Calculated properties

[r2SCAN] W at the coincidence interface of Mo(110) with β-Si3N4(0001), one solute atom per 1.05 nm², matched at 15:2 surface cells, rotated by 19.5°, Si3N4 strained by 3.6% and 1.5% (remark: this method missed its lab check; an idealized interface, with no sites tried inside the Si3N4; the fracture surfaces are metastable; the parted face has a broken bond, near which the guest sits; includes a transfer of charge that parted faces wouldn't have): Rice-Wang change in the work of separation per solute atom (negative if embrittling) (solute on the Si3N4 fracture surface) = 0.29 eV, change in the work of separation per area (solute on the Si3N4 fracture surface) = 0.04 J/m²